Cd2ZnCl6 in No. 164, uniaxial strain ε = +3% along [11-20] by PBE+D4 -> electron band mass 0.37 m₀
ordered K3Ta0.5Nb0.5O8 in No. 5, -1% (001) biaxial strain by GGA-PBE -> electron band mass 3.78 m₀
Li4YTaO6 in No. 5, uniaxially strained by +2.4% along [100], zero transverse strain by GGA-PBE -> electron band mass 0.87 m₀
TaNbO5 in No. 26, +1.5% (010) biaxial strain by RPBE -> electron band mass 0.78 m₀
GeSi2 in No. 8, uniaxial strain ε = +1.6% along [010] by GGA-PBE (remark: doubtful: the gap is so narrow that the bands may be inverted) -> electron band mass 0.25 m₀
SrSc2B2O7 in No. 155, cell parameters taken from BaSc2B2O7 by GGA-PBE -> electron band mass 0.63 m₀
ordered Al0.5In0.5N in No. 8, cell parameters taken from InGaN2 by GGA-PBE -> electron band mass 0.13 m₀
β-tridymite SiO2, +0.8% (10-10) biaxial strain by GGA-PBE -> electron band mass 0.57 m₀ [expt.: SiO2 (amorphous): electron mass 0.5 m_e (film, tunnelling effective mass, thermally grown thin oxide, Fowler-Nordheim tunnelling)]